Computed values

Formula  Space group  Method  B_0 [GPa]
Cs2SrSn2Se2S2  C2/m  PBEsol  22
La2AuSb  P4/mmm  PET-OMat-S (machine-learned potential)  58